DFT results

Within DFT-PBEsol, B2CoFe (#119) (+2% [100] uniaxial strain) is found to have a volume of 7.8 Å^3/atom.
La2MgO4 (#139) (+2.4% [110] uniaxial strain) was studied in PBE+rVV10L (remark: doubtful), where its directionally averaged hole effective mass (harmonic mean) equals 1.711 m_0.
Hf3N8Si3 (#146) (+1.5% [0001] uniaxial strain) was studied in DFT-PBE, where its directionally averaged hole effective mass (harmonic mean) equals 2.059 m_0, its strain energy per atom equals 2.605 meV/atom and its uniaxial tensile stress (negative in compression) equals 4.795 GPa.
Within DFT-HSE06, TiSiC2 (P3m1) (-0.75% biaxial strain in the (0001) plane) is found to have a theoretical smallest direct gap of 1.712 eV.